Calculated properties

According to PBEsol, hexagonal MnGa₂SiO₆ (P6̄m2) (under 9 GPa) has a mean atomic volume of 9.9 Å³/atom.